Crystal & System & Method & Remark & Result \\
\hline
hydroxylated monoclinic HfO2(-111), with 2.3 terminal OH and 2.3 bridging OH per nm² & reaction O-H* + Ru(EtCp)2 → O-Ru(EtCp)* + EtCpH (Ru(EtCp)2 = bis(ethylcyclopentadienyl)ruthenium), 1.31 nm² cell, gas at 10 Pa & transition-state theory on r2SCAN+rVV10 & this method missed its lab check on sticking probabilities; an upper limit & log10(r$_{net}$ / s⁻¹) per site at 150 °C, competing reactions neglected -14.1; log10(r$_{net}$ / s⁻¹) per site at 250 °C, competing reactions neglected -10.5; log10(r$_{net}$ / s⁻¹) per site at 350 °C, competing reactions neglected -8.4; log10(r$_{net}$ / s⁻¹) per site at 450 °C, competing reactions neglected -7.2 \\
Cu(111) (clean surface) & Si2Cl6 adsorbed on a full inhibitor layer of aniline (bound by aniline → C6H6N* + ½ H2; 5.4 per nm²), 1.48 nm² supercell & optB88-vdW//r2SCAN+rVV10 & not checked against measurements & E$_{ads}$ of the molecule (negative = bound) -0.50 eV \\
clean TiN(100) & reaction Ru(EtCp)(NC4H4) → C11H12NRu* + H* (by C-H scission, on the surface's metal atoms; Ru(EtCp)(NC4H4) = (ethylcyclopentadienyl)(pyrrolyl)ruthenium) at a full inhibitor layer of bis(dimethylamino)dimethylsilane (bound by SiMe2(NMe2)2 → SiC4H12N* + C2H6N*; 1.1 per nm²), less one molecule per cell,, 1.78 nm² supercell & r2SCAN+rVV10 & - & q$_{Bader}$ of the reacting Ti atom at the transition state 1.88 e; q$_{Bader}$ of the reacting C atom at the transition state -0.01 e; q$_{Bader}$ of the reacting H atom at the transition state -0.09 e \\
Ru(0001) (clean surface) & reaction RuO4 → RuO4* (between the inhibitors) at a full inhibitor layer of butanoic acid (bound by nPrCOOH → C4H7O2* + ½ H2; 6.3 per nm²), less one molecule per cell,, 1.57 nm² supercell & r2SCAN+rVV10 & not checked against measurements; the inhibitors move aside, over an unknown barrier; the top may be a constrained point on the way into the layer & transition-state energy relative to the separated reactants -0.47 eV \\
W(110) (clean surface) & reaction Hf(NMe2)4 → C8H23HfN4* + H* (by C-H scission; Hf(NMe2)4 = tetrakis(dimethylamido)hafnium) at a full inhibitor layer of tris(dimethylamino)(methyl)silane (bound by SiMe(NMe2)3 → SiC5H15N2* + C2H6N*; 1.3 per nm²), 1.48 nm² supercell & r2SCAN+rVV10 & not checked against measurements; an unconfirmed saddle; the inhibitors move aside, over an unknown barrier & transition-state energy relative to the separated reactants 0.87 eV; ΔE‡ (from the adsorbed state) 1.80 eV; transition-state destabilization by the inhibitor (positive if raised), inhibited minus uninhibited surface at their respective best sites 4.49 eV \\
amorphous TiO$_{2}$ with an OH density of 4.1 per nm², holding the product of O-H* + MoO$_{2}$Br$_{2}$ → O-MoO$_{2}$Br* + HBr & reaction MoO2Br* + H2 → MoHOBr(OH)*, A = 1.46 nm², P = 10 Pa & transition-state theory on HSE06-D3(BJ)//r2SCAN+rVV10 & not checked against measurements; one patch of a glass that a learned potential made; the precursor's own reaction is doubtful; the product can fall back, so it assumes a further step that takes 1 s; with estimated vibrations & log10(r$_{net}$ / s⁻¹) per site at 150 °C, competing reactions neglected -16.7; log10(r$_{net}$ / s⁻¹) per site at 250 °C, competing reactions neglected -13.1; log10(r$_{net}$ / s⁻¹) per site at 350 °C, competing reactions neglected -11.6; log10(r$_{net}$ / s⁻¹) per site at 450 °C, competing reactions neglected -11.6 \\
amorphous SiO$_{2}$ with 4.1 OH/nm² & bis(hexafluoroacetylacetonato)copper adsorbed on a full inhibitor layer of (dimethylamino)trimethylsilane (bound by SiMe3(NMe2) + H* → SiC3H9* + C2H7N; 2.8 per nm²), 1.45 nm² supercell & transition-state theory on rev-vdW-DF2//r2SCAN+rVV10 & not checked against measurements; crowded by its periodic images; one patch of a glass that a learned potential made; the slab has a lower form; with estimated vibrations & Arrhenius E$_{a}$ for molecular desorption at 250 °C 0.58 eV; log10[k$_{des}$,mol (s⁻¹)] at 150 °C 11.5; log10[k$_{des}$,mol (s⁻¹)] at 250 °C 12.9 \\
β-Si3N4(0001) with 6.0 OH and 6.0 NH per nm², carrying the product of O-H* + Ru(PhEt)(Et-chd) → O-Ru(PhEt)(Et-chd·H)* & reaction Ru(PhEt)(Et-chd·H)* + H2 → RuH(PhEt)* + Et-chd·H2, A = 1.50 nm², P = 10 Pa & transition-state theory on optB88-vdW//r2SCAN+rVV10 & not checked against measurements; a lower path may exist; the slab has a lower form & Arrhenius activation energy referenced to the adsorbed state at 250 °C 0.76 eV; log10(k/s⁻¹) from the adsorbed state at 250 °C 3.4; decadic logarithm of the reaction probability per incident molecule at 250 °C -9.6 \\
(0001) surface of wurtzite CoO bearing 5.7 bridging OH groups per square nanometre, representing cobalt native oxide & reaction Ru(tmm)(CO)3 → Ru(tmm)(CO)2* + CO (Ru(tmm)(CO)3 = tricarbonyl(trimethylenemethane)ruthenium) at a full inhibitor layer of butanethiol (bound by BuSH + OH* → C4H9S* + H2O; 5.7 per nm²), less one molecule per cell,, 1.40 nm² supercell & HSE06-D3(BJ)//r2SCAN+rVV10 & not checked against measurements; other bonds change too & energy of the adsorbed products relative to the separated reactants 2.01 eV; reaction energy including product desorption, relative to the separated reactants 1.76 eV \\
Co(0001) (clean surface) & MoCl5 adsorbed on a full inhibitor layer of ethanol (bound by EtOH → C2H5O* + ½ H2; 5.4 per nm²), less one molecule per cell,, 1.47 nm² supercell & transition-state theory on optB88-vdW//r2SCAN+rVV10 & not checked against measurements; the reference layer relaxed to a lower form; with estimated vibrations & Arrhenius E$_{a}$ for molecular desorption at 400 °C 2.95 eV; log10[k$_{des}$,mol (s⁻¹)] at 250 °C -10.5; log10[k$_{des}$,mol (s⁻¹)] at 400 °C -4.2; log10[k$_{des}$,mol (s⁻¹)] at 550 °C -0.2 \\
Pt(111) (clean surface) & H2O adsorbed on a full inhibitor layer of 3-hexyne (bound by hexyne → C6H9* + ½ H2; 3.0 per nm²), 1.67 nm² supercell & RPBE//r2SCAN+rVV10 & r2SCAN+rVV10 missed its lab check on layers' densities and losses & E$_{ads}$ of the molecule (negative = bound) 0.11 eV \\
amorphous MoO$_{3}$ with 4.1 OH/nm² (model of the native oxide on Mo) & reaction C4H9S* + H2 → BuSH + H* at a full inhibitor layer of butanethiol (bound by BuSH + OH* → C4H9S* + H2O; 4.1 per nm²), 1.46 nm² supercell & r2SCAN+rVV10 & one patch of a glass that a learned potential made & interatomic distance across the newly formed H–Mo bond in the relaxed product 1.89 Å \\